DFT results

At the DFT (r2SCAN) level, KCuNpS₃ (Cmcm) (T/K = 300) shows a lattice thermal conductivity κ_L of 2.9 W/mK, an isotopically pure lattice thermal conductivity of 2.9 W/mK, a κ_ph with boundary scattering for 100 nm grains of 2.0 W/mK, a thermal diffusivity α (lattice only) of 1.8 mm²/s, a C_V of 1.63 MJ/(m³ K) and a heat-capacity-weighted mean anharmonic linewidth relative to frequency (%) of 2.8.